Computed values

With DFT (PBEsol), we obtain for monoclinic Ba4ZnCuO6 (barium zinc copper oxide) in C2/m, #12 an average volume per atom of 16.9 Å³/atom. With PET-OMat-S (machine-learned potential), we obtain for rhombohedral Al3B2Ga2Sb7 in R3m, #160 an average volume per atom of 26.8 Å³/atom. With DFT-LDA, we obtain for TaNbP2 in Pmm2 an average volume per atom of 15.4 Å³/atom. Calculations on cubic intermetallic LaYIrPd in F-43m, #216 with PET-OMat-S (machine-learned potential) yield an average volume per atom of 22.4 Å³/atom. With optB86b-vdW, we obtain for monoclinic NbO6SbSr in Cm, #8 an average volume per atom of 14.9 Å³/atom. Calculations on monoclinic ordered K0.4Li0.6I in C2/m, #12 with MACE-MPA-0 (machine-learned potential) yield an average volume per atom of 36.1 Å³/atom. Calculations on monoclinic intermetallic Ag2In in C2/c, #15 with SevenNet-l3i5 (machine-learned potential) (remark: doubtful: it relaxed to a cell whose proportions differ from the given one's by over 8%) yield an average volume per atom of 19.7 Å³/atom. Calculations on tetragonal ordered Ba0.5Sr0.5TaNS2 in I4mm, #107 with r2SCAN meta-GGA yield an average volume per atom of 20.3 Å³/atom.